Task: estimate the HSE12 result for MnZnCr3AlSe8 (#160) (remark: doubtful: it includes the strain energy of another functional's geometry).
Answer: energy of mixing ΔE_mix (reference states: Mn2Cr3AlSe8 and Zn2Cr3AlSe8, both in space group R-3m) 1.764 meV/atom